Computed values

| Crystal | Space group | Functional | Strongest infrared line [cm-1] | Strongest infrared line's intensity [km/mol] | Total infrared intensity [km/mol] | Highest polar longitudinal frequency [cm-1] |
|---|---|---|---|---|---|---|
| La4N2Te2S | C2/m | r²SCAN+rVV10 and r²SCAN | 475 | 3598 | 9658 | 576 |
| La5Y3O12 | I2_12_12_1 | r2SCAN | 302 | 2444 | 17917 | 568 |
| BaSn3O4 | P-62c | r2SCAN | 447 | 2553 | 6546 | 633 |
| Na3VF6 | P21/c | r²SCAN+U and HSE06 | 494 | 452 | 2143 | 611 |